Calculated properties

Within HSE06 on r2SCAN geometries, a Ga atom (bonded to 4 O; 3.38 Å from the defect) at an O vacancy holding two H (charge 0; as two H on metals; the missing O was bonded to 2 In, 1 Ga and 1 Zn; nearest metals In at 1.8 Å, Ga at 2.1 Å, Zn at 2.4 Å, In at 2.4 Å and In at 3.4 Å) in amorphous In-Ga-Zn-O (In:Ga:Zn = 2:3:1) (remark: such values missed their lab check; a learned potential made the glass) is found to have a nuclear quadrupole coupling constant C_Q of ⁷¹Ga of 13.5 MHz.

Within RPBE//r2SCAN+rVV10, the etch step (*O)2SiF(OH) + HCl(g) → (*O)SiClF(OH) + *OH (HCl breaking the Si-O back bond) on a-SiO₂ with 4.1 OH/nm² (initial Si site coordination: 1 F at 1.59 Å + 3 O at 1.59/1.61/1.63 Å, A_cell = 1.45 nm²) (remark: not checked against measurements; one patch of a glass that a learned potential made; one site of one small amorphous model; the reference surface relaxed to a lower form; the surface is metastable, as it has a lower form) is found to have an energy of adsorption before the reaction step (negative if bound) of -0.15 eV, an E(product) − E(separated reactants) of 0.83 eV and a best-site reaction energy, ΔEr, with the separated reactants as the zero of energy of -0.14 eV.

Within LAK, D0a Ni₃Ta (r²SCAN meta-GGA geometry, axes labelled b, c, a from longest to shortest) is found to have a ρλ along the a axis at constant λ of 12.3 ×10⁻¹⁶ Ω m², a ρ₀λ product along b (constant mean free path approximation) of 10.3 ×10⁻¹⁶ Ω m², a resistivity–mean free path product for transport along c, constant-λ approximation of 25.9 ×10⁻¹⁶ Ω m² and a ρ×λ figure of merit (constant mean free path, from the isotropic average of the conductivity tensor) of 13.8 ×10⁻¹⁶ Ω m².

Ca,O-codoped wurtzite AlN with 8.33% of the cation sites occupied by Ca and 8.33% of the anion sites by O (stress-free, Al₄₄Ca₄N₄₄O₄ SQS supercell, one configuration) was studied in r2SCAN+rVV10 (remark: this method missed its lab check), where its thickness-extensional coupling factor squared, k_t² equals 9.1 %.

CH₂NH₂(ads) → CHNH₂(ads) + H(ads) on HfSi(210) (Si termination, b < c < a setting) was studied in RPBE//rev-vdW-DF2, where its intrinsic activation energy of the surface step, from the adsorbed reactant equals 0.88 eV.

Oᵢ–O_N in beta-silicon nitride in #176 (lowest-energy structure taken separately for each charge) was studied in DD-r2SCAN (remark: the supercell may bias an open shell's anisotropy; not checked against measurements), where its strain derivative of the formation energy in charge state 0 under tensile biaxial strain in the (001) plane equals -152 meV/%, its minimum ∂E_form/∂ε over orientations, uniaxial tension along [100] with lateral relaxation, charge state 0 equals -60 meV/% and its rate of change of the formation energy with uniaxial-stress tensile strain along [100], q = 0, highest value over orientations equals -34 meV/%.

Within scalar-relativistic r2SCAN, a pair of neutral H and Sb atoms in vacuum (energetically most favorable electronic state identified) is found to have a highest occupied one-electron energy level at an internuclear separation of 1.2 Å of -5.83 eV, a highest occupied one-electron energy level at an internuclear separation of 1.3 Å of -5.79 eV and a highest occupied one-electron energy level at an internuclear separation of 1.4 Å of -5.77 eV.

The reaction Y-O + H2O → Y-OH + H-O of one molecule with one Y-O bond in amorphous-phase Y₂Si₂O₇ (at one 2.26 Å bond picked for a low product, with the attacked Y bonded to 8 O, and the leaving O to 1 Si and 2 Y at angles of 98° and 141° to the bond) was studied in r2SCAN on r2SCAN+rVV10 geometries (remark: not checked against measurements; a learned potential made the glass; other bonds change too; the search is unsure in glasses with a metal), where its ΔE(free molecule + empty glass → pre-reaction complex) equals -1.48 eV.

the reaction WF5* + AlH3F* → WHF5* + AlH2F* on W(110) was studied in rev-vdW-DF2 (remark: this method missed its lab check; only an estimate, as no saddle converged; further bonds break past the saddle), where its E_act vs. separately adsorbed reactants equals 0.97 eV.

the gas-phase dissociative electron attachment e⁻ + ZrCl4(PMe3) → ZrCl4⁻ + PMe3 was studied in ωB97M-V//ωB97X-D3(BJ) (remark: not checked against measurements), where its thermochemical onset at 0 K equals -0.67 eV.

Within r²SCAN, an O atom (bonded to 2 In and 2 Ga; 3.91 Å from the defect) at an O vacancy holding one H (charge -1; as H on metal; the missing O was bonded to 1 In, 1 Ga and 1 Zn; nearest metals Zn at 1.5 Å, Ga at 1.6 Å, In at 2.4 Å, Ga at 3.1 Å and Zn at 3.3 Å) in amorphous In-Ga-Zn-O (In:Ga:Zn = 1:3:2) (remark: not checked against measurements; a learned potential made the glass; the structure isn't a minimum in HSE06; metals trap two of the electrons, and in HSE06 such forms are almost never as stable as charge +1; without the cell's charged background, about 0.2 eV higher per unit of positive charge; with the core hole its sign may differ) is found to have an initial-state contribution to the O 1s binding energy shift from the average over O atoms in the defect-free film of 0.38 eV and an O 1s binding energy shift in the initial-state approximation, relative to the same atom without the defect of -0.04 eV.

Within GGA-PBEsol, W on Al's site paired with one Al vacancy in WAl₅ in #182 (remark: the same calculation in r2SCAN missed its lab check on diffusion in compounds) is found to have an effective E_f of the defect in stoichiometric material at 300 °C of 2.73 eV.